Calculated properties

## tetragonal W2Pd (P4/nmm, #129)
DFT (r2SCAN) results
volume per atom: 16 Å³ per atom

## monoclinic Sn3Ge4Se2Te5 (Cm, #8)
DFT-PBEsol results
formation energy from the elements: -0.2 eV per atom

## fcc cobalt, substitutional W impurity (W_Co), 1 in 27
PBEsol+DMFT results
maximum PM-phase persistent d-shell moment: 0.780 μ_B
maximum equal-time d-shell moment: 1.638 μ_B

## trigonal Co2NiSi3(11-20) slab (P-3m1, #164), 7.8 Å film
hybrid DFT (HSE06) results
electron work function: 5.0 eV

## trigonal LaAuAs(11-20) slab (P3m1, #156), 11.0 Å film
DFT (r2SCAN) results
density of states within about 0.2 eV of the Fermi energy: 0.237 states/eV per atom

## Pt3Au2, thin film exposing the (0001) face, about 12 Å thick ({111} on the underlying cubic axes), with Pd for the outermost Pt
DFT-PBEsol results
mean NN distance: 2.796 Å
nearest-neighbour distance from a substitution site to the rest of the slab: 2.804 Å

## orthorhombic In2TeS (Pmn21, #31)
DFT-PBEsol results
formation energy from the elements: -0.4 eV per atom

## ZrTeHI (R3m), sheet, 2 layers
HISS results
remark: doubtful
ionisation energy: 3.8 eV

## cubic CaPdBi(110) slab (F-43m, #216), 4.7 Å film
MS-PBEl results
electron work function: 3.2 eV

## tetragonal Sc2AgGa (P4/mmm, #123)
r2SCAN+D3(BJ)-ATM results
density of states within about 0.4 eV of the Fermi energy: 0.662 states/eV per atom

## ScAgGa (P63/mmc)
r2SCAN+SOC results
density of states within about 0.4 eV of the Fermi energy: 0.624 states/eV per atom

## Ga2Al2PSbAs2 (Pm)
GAM results
remark: doubtful
hole effective mass m_h* harmonically averaged over directions: 0.348 mₑ

## MnPt2Al, (110) film, about 12 Å thick
BEEF-vdW results
remark: not the ground state
magnetization M: 1.1 μB/atom

## Zn2Ge3O8, (100) film, about 10 Å thick (on the ordered crystal's own axes), with Cd for the outermost Zn
hybrid DFT (HSE06) results
CBM depth below vacuum: 2.4 eV

## Hf3Co2Cu (P4/mmm), Cd substituting for Cu, 1 in 4
r2SCAN+rVV10 results
density of states within about 0.4 eV of the Fermi energy: 0.587 states/eV per atom
near-E_F spin polarization: 34.52 %
total spin magnetic moment of the cell: 6.426 μ_B
largest single-site spin moment (m_max): 1.518 μ_B

## tetragonal CoPt4 (I4/m, #87)
PET-OMat-S (machine-learned potential) results
Voigt–Reuss–Hill shear modulus: 70.11 GPa
Young's modulus E in the Hill approximation: 189.9 GPa
elastic tensor component C11: 298.4 GPa
elastic tensor component C12: 168.2 GPa
elastic tensor component C13: 186.0 GPa
elastic tensor component C33: 278.0 GPa

## monoclinic Ca2MgNi2 (C2/m, #12), Cu-for-Mg substitution (Cu_Mg), 1 in 7
DFT-PBEsol results
a: 6.888 Å
unit-cell parameter b: 8.691 Å
c: 4.157 Å
mean dopant–neighbour distance over the 4 closest atoms: 2.468 Å
ΔV/V (per-atom volumes): -1.910 %

## monoclinic Li2MnI5 (Cm, #8), neutral Li vacancy defect (Vac_Li), 32-atom cell
DFT (r2SCAN) results
remark: doubtful: the moment doesn't fit the electron count, so bands are partly filled on this k-mesh
total spin magnetic moment of the cell: 15.25 μ_B
largest single-site spin moment (m_max): 4.083 μ_B

## monoclinic zirconium dioxide(001) slab, 5.2 Å film
DFT-PBEsol results
mean NN distance: 1.986 Å
film thickness (nucleus to nucleus): 4.469 Å
closest atom–atom distance: 1.972 Å

## Hg3Se2Te (Cc), (010) surface, 20.0 Å film
Stillinger-Weber (force field) results
surface energy γ: 0.5 J m-2

## monoclinic In4AlP2As3 (Cm, #8)
PET-OMAD-S (machine-learned potential) results
Voigt–Reuss–Hill shear modulus: 28.87 GPa
Young's modulus E in the Hill approximation: 74.74 GPa
Hill-averaged Poisson ratio: 0.294
calculated Vickers hardness (empirical relation): 4.359 GPa
isotropic aggregate V_P: 4.473 km/s
transverse elastic wave velocity in the polycrystal: 2.414 km/s

## monoclinic ZrIn15S16 (Cm, #8)
DFT-PBEsol results
a: 7.898 Å
unit-cell parameter b: 15.76 Å
c: 11.35 Å

## orthorhombic Ni3Al2 (Fdd2, #43)
HSE12s results
density of states within about 0.4 eV of the Fermi energy: 0.358 states/eV per atom

## orthorhombic TaNiP(010) slab (Pnma, #62), 3.6 Å film
r2SCAN+rVV10 results
surface energy γ: 2.5 J m-2

## hexagonal BaAu5 (P6/mmm, #191)
DFT-PBEsol results
formation energy from the elements: -0.3 eV per atom

## hexagonal YScPt4Al2 (P-6m2, #187), neutral Al-on-Y antisite (Al_Y), 32-atom cell, from the pure elements
DFT (r2SCAN) results
formation energy: 1.8 eV

## rhombohedral Pd2AuSn4(10-11) slab (R-3m, #166), 7.5 Å film
DFT (r2SCAN) results
surface energy γ: 0.7 J m-2

## monoclinic Pb2HgS3(010) slab (C2/m, #12), 14.8 Å film
LAK results
CBM depth below vacuum: 4.0 eV

## monoclinic PtInF6 (C2/m, #12), 2D slab, 1 layer
r2SCAN+D3(BJ) results
cleavage energy: 0.3 J m-2

## Rb2NiH4, thin film exposing the (100) face, about 9 Å thick (on the ordered crystal's own axes)
HSE12 results
theoretical minimum direct energy gap: 3.324 eV

## tetragonal BaPd2InAl (P4/nmm, #129)
WC results
remark: doubtful
density of states within about 0.2 eV of the Fermi energy: 0.592 states/eV per atom

## Ba4SeTe3 (Cmmm), Sb substituting for Se, 1 in 4
PBEsol+SOC results
remark: doubtful: the moment doesn't fit the electron count, so bands are partly filled on this k-mesh
total spin magnetic moment of the cell: 0.780 μ_B
largest single-site spin moment (m_max): 0.174 μ_B
magnitude of the largest atomic orbital magnetic moment: 0.082 μ_B